DFT results

3R-tantalum disulfide, 2D sheet, 2 layers; PBE+D3(BJ); electronic DOS in a window of about ±0.2 eV centered on the Fermi energy 0.734 states/eV per atom